Computed values

| Compound | System | Method | Remark | Q_Bader of Ti (ground state) [e] |
|---|---|---|---|---|
| TiO2(001) (anatase, hydroxylated, terminal OH at 4.7 nm⁻²) | surface Ti atom (bonded to 6 O; 1.5 Å below the adsorbate-free surface's top heavy atom) beside reacted SiH2I2 (split into H2ISi (on O) and I (on Ti)), θ = 0.78 nm⁻² | r²SCAN on r²SCAN+rVV10 geometries | the real surface's full reconstruction is left out; other products may be lower | 2.30 |